First-principles data

formula	case	method	remark	result
amorphous InGaZnO4 generated with a cooling rate of 270 K/ps	O atom (bonded to 2 Ga and 1 Zn; 3.72 Å from the defect) at an O vacancy (charge +2; the missing O was bonded to 1 Ga and 2 Zn; nearest metals Zn at 2.2 Å, Zn at 2.4 Å, Ga at 2.5 Å, Ga at 2.7 Å and Ga at 2.7 Å)	LAK on r2SCAN geometries	such values missed their lab check; a learned potential made the glass; includes a lasting rearrangement of the glass	quadrupole coupling C_Q of ¹⁷O 4.24 MHz
amorphous phase of In-Ga-Zn-O with 2:2:1 cation stoichiometry	O atom (bonded to 1 In, 1 Ga and 1 Zn at 1.85 to 2.05 Å), defect-free, quenched sample 6	DFT (r2SCAN)	such values missed their lab check; a learned potential made the glass	quadrupole coupling C_Q of ¹⁷O 5.22 MHz; field-gradient asymmetry η 0.19
amorphous phase of In-Ga-Zn-O with 1:3:2 cation stoichiometry	O atom (bonded to 2 Ga and 1 Zn; 2.84 Å from the defect) at an O vacancy holding two H (charge 0; as two H on metals; the missing O was bonded to 2 Ga and 1 Zn; nearest metals Ga at 1.9 Å, Ga at 2.0 Å, Zn at 2.2 Å, Ga at 3.1 Å and Ga at 3.2 Å)	LAK on r2SCAN geometries	such values missed their lab check; a learned potential made the glass	quadrupole coupling C_Q of ¹⁷O 4.00 MHz
amorphous In-Ga-Zn oxide (In:Ga:Zn = 1:1:4)	O atom (bonded to 4 Zn at 1.93 to 2.04 Å), defect-free, quenched sample 2	HSE06 on r2SCAN geometries	such values missed their lab check; a learned potential made the glass	quadrupole coupling C_Q of ¹⁷O 1.79 MHz
amorphous In-Ga-Zn oxide (In:Ga:Zn = 4:1:1)	O atom (bonded to 2 In and 1 Ga; 3.31 Å from the defect) at an O vacancy holding one H (charge -1; as H on metal; the missing O was bonded to 4 In; nearest metals Ga at 1.7 Å, In at 1.7 Å, In at 1.8 Å, In at 3.2 Å and Zn at 3.6 Å)	HSE06 on r2SCAN geometries	such values missed their lab check; a learned potential made the glass; it may ionize in a larger cell; metals trap two of the electrons, and in HSE06 such forms are almost never as stable as charge +1	quadrupole coupling C_Q of ¹⁷O 4.44 MHz
amorphous phase of In-Ga-Zn-O with 1:1:2 cation stoichiometry	O atom (bonded to 1 In and 3 Zn; 2.89 Å from the defect) at interstitial H (charge -1; as H on metal; nearest metals Zn at 1.6 Å, Zn at 1.9 Å, Zn at 2.6 Å, Ga at 2.8 Å and Zn at 3.2 Å)	HSE06 on r2SCAN geometries	such values missed their lab check; a learned potential made the glass; usually not the lowest form at this charge; the sign means little, as η is near 1	quadrupole coupling C_Q of ¹⁷O -2.80 MHz
amorphous phase of In-Ga-Zn-O with 1:3:6 cation stoichiometry	O atom (bonded to 4 Zn; 3.02 Å from the defect) at an O vacancy (charge 0; the missing O was bonded to 1 In, 1 Ga and 2 Zn; nearest metals Ga at 1.7 Å, Zn at 1.7 Å, Zn at 1.9 Å, In at 2.8 Å and Ga at 3.5 Å)	HSE06 on r2SCAN geometries	such values missed their lab check; a learned potential made the glass; the sign means little, as η is near 1	quadrupole coupling C_Q of ¹⁷O 1.22 MHz
amorphous In-Ga-Zn oxide (In:Ga:Zn = 5:1:3)	O atom (bonded to 1 In, 1 Ga and 2 Zn at 1.80 to 2.22 Å), defect-free, quenched sample 2	HSE06 on r2SCAN geometries	such values missed their lab check; a learned potential made the glass	quadrupole coupling C_Q of ¹⁷O -2.60 MHz